Calculations on the (11-20) facet of scandium indium gallium nitride (ScIn3GaN5) (R3m) (film thickness 5.2 Å) with HISS yield a conduction band minimum below the vacuum level of 3.60 eV.

Calculations on a (11-20)-oriented Zn2HgS2Se surface (P3m1) (film thickness 9.9 Å) with LDA yield a conduction band minimum below the vacuum level of 4.72 eV.

Calculations on the (010) facet of calcium oxide (CaO3) (Aea2) (film thickness 9.1 Å) with optB88-vdW yield a conduction band minimum below the vacuum level of 2.14 eV.

With HSE12s, we obtain for the (10-10) facet of scandium silver indium oxide (ScAg2InO4) (P-3m1) (film thickness 5.6 Å) a conduction band minimum below the vacuum level of 3.88 eV.

With HSE06, we obtain for a sheet of Pb3CdSSe3 (Imm2) (2 layers) (remark: doubtful) a conduction band minimum below the vacuum level of 3.41 eV.

With r2SCAN, we obtain for a (100)-oriented Al2In3AsSb4 surface (C2) (film thickness 5.0 Å) a conduction band minimum below the vacuum level of 3.90 eV.

With PBEsol, we obtain for a (11-20)-oriented Th2N2Se surface (P-3m1) (film thickness 8.0 Å) a conduction band minimum below the vacuum level of 2.42 eV.

With r2SCAN, we obtain for the (100) facet of potassium calcium tin sulfide (K2CaSn2S4) (C2/m) (film thickness 19.5 Å) a conduction band minimum below the vacuum level of 2.83 eV.

With LDA, we obtain for the (10-10) facet of calcium nitride (Ca3N2) (R-3c) (film thickness 3.5 Å) a conduction band minimum below the vacuum level of 0.90 eV.

Calculations on an atomically thin sheet of zirconium titanium selenide (ZrTi2Se6) with r2SCAN+D3(BJ) yield a conduction band minimum below the vacuum level of 5.42 eV.

Calculations on the (11-20) facet of indium bismuth selenide (InBiSe2) (R3m) (film thickness 8.4 Å) with HSEsol yield a conduction band minimum below the vacuum level of 3.32 eV.

With LDA, we obtain for the (11-20) surface of In2S3 (R-3c) (13.1 Å film) a conduction band minimum below the vacuum level of 5.97 eV.